DFT results

(110) face of bare tantalum, ordered monolayer of C6H6O (R-OH → RO* + ½ H2, R = phenyl), 4.35 molecules/nm², 2 per cell
functional: rev-vdW-DF2
remark: a ring has leant over, and binds through its carbons
mean molecule–substrate bond count: 8.5 per molecule
bond length ⟨r(O_mol–Ta_surf)⟩: 2.23 Å
bond length ⟨r(C_mol–Ta_surf)⟩: 2.44 Å

(110) face of bare molybdenum, ordered monolayer of the phosphonic acid C7H9O3P (R-PO(OH)2 → RPO3H* + ½ H2, R = benzyl), 4.77 molecules/nm², 2 per cell
functional: rev-vdW-DF2
mean molecule–substrate bond count: 2.5 per molecule
bond length ⟨r(O_mol–Mo_surf)⟩: 2.23 Å

bare rutile TiO2(110), ordered monolayer of the thiol C6H6S (R-SH → RS* + H*, R = phenyl, H* on a surface anion), 5.23 molecules per nm², 2 per cell
functional: rev-vdW-DF2
remark: sensitive to the slab's thickness; not every molecule is bonded to the surface; protons moved, so the layer isn't quite the equation's product
mean molecule–substrate bond count: 0.5 per molecule
bond distance between the adsorbate S and the surface Ti: 2.44 Å

uncoated AlN(10-10) substrate, ordered monolayer of the amine C6H7N (R-NH2 → RNH2*, R = phenyl), 4.32 molecules/nm², 2 per cell
functional: rev-vdW-DF2
remark: protons moved, so the layer isn't quite the equation's product
mean molecule–substrate bond count: 1.5 per molecule
bond length ⟨r(N_mol–Al_surf)⟩: 1.88 Å
bond distance between the adsorbate C and the surface Al: 2.23 Å

α-quartz SiO2(10-10) with 7.6 vicinal silanols per nm², ordered monolayer of the aminosilane C10H17NSi (O-H* + R-SiMe2(NMe2) → O-SiMe2R* + HNMe2, R = phenyl), 2.55 molecules per nm², 2 per cell
functional: rev-vdW-DF2
mean molecule–substrate bond count: 1 per molecule
bond length ⟨r(Si_mol–O_surf)⟩: 1.71 Å

bare rutile SnO2(110), ordered monolayer of the carboxylic acid C3H6O2 (R-COOH → RCOO* + H*, R = ethyl, H* on a surface anion), 4.66 molecules per nm², 2 per cell
functional: rev-vdW-DF2
remark: sensitive to the slab's thickness; not every molecule is bonded to the surface; protons moved, so the layer isn't quite the equation's product
mean molecule–substrate bond count: 1 per molecule
bond length ⟨r(O_mol–Sn_surf)⟩: 2.17 Å

bare TiN(100), ordered monolayer of the sulfonic acid C6H6O3S (R-SO3H → RSO3* + ½ H2, R = phenyl), 3.2 molecules per nm², 2 per cell
functional: rev-vdW-DF2
mean molecule–substrate bond count: 2 per molecule
bond length ⟨r(O_mol–Ti_surf)⟩: 2.11 Å

uncoated GaN(10-10) substrate, ordered monolayer of the carboxylic acid C7H6O2 (R-COOH → RCOO* + H*, R = phenyl, H* on a surface anion), 4.06 molecules/nm², 2 per cell
functional: rev-vdW-DF2
mean molecule–substrate bond count: 1.5 per molecule
bond length ⟨r(O_mol–Ga_surf)⟩: 1.96 Å